InAl2N3 (Cmc21) / r²SCANh, of the electrons alone, at long wavelengths / birefringence: 0.044 / refractive index: 2.202
Sb4(P2Se6)3 (P21/c) / r²SCAN+rVV10 / density: 4.64 g/cm³ / energy above competing phases: -39 meV/atom / cohesive energy: 3.08 eV/atom